Computed values

At the r2SCAN+rVV10 level, C10H8F2O2 [P-1] shows a formation energy of -0.14 eV per atom.
According to r²SCAN, hexagonal Bi₄Rh₆La [P-6m2, #187] has a formation energy of -0.27 eV per atom.
At the r²SCAN level, Ca2Pt2GaGe3 [Cm] shows a formation energy of -0.76 eV per atom.
At the r²SCAN level, tetragonal RuCoScSi₂ [I-4m2, #119] shows a formation energy of -0.77 eV per atom.
At the r2SCAN+rVV10 level, monoclinic CsHS₃ [P2₁, #4] shows a formation energy of -0.57 eV per atom.
According to r²SCAN, orthorhombic Sn₅In₃ [Pmmm, #47] has a formation energy of 0.15 eV per atom.
According to r2SCAN+rVV10, BaLaAg2Sb2 [P-3m1] has a formation energy of -0.88 eV per atom.
According to r²SCAN, tetragonal Ga₄Na [I4/mmm, #139] has a formation energy of -0.18 eV per atom.